## LuScV2O8 (I-4m2)
SCAN results
remark: doubtful: it includes the strain energy of another functional's geometry
ΔH_mix relative to ScVO₄ (I41/amd) and LuVO₄ (I41/amd): 6.813 meV/atom